We ran r2SCAN+rVV10 on Zn(0001) on TiSi2(010) (C54 structure) and found that its work of adhesion (capped at twice the metal surface energy) is 1.32 J m⁻².
We ran r2SCAN+rVV10 on B-terminated Mo<sub>2</sub>B(001) (CuAl2 structure) covered by Cd(0001) and found that its work of adhesion (capped at twice the metal surface energy) is 1.01 J m⁻².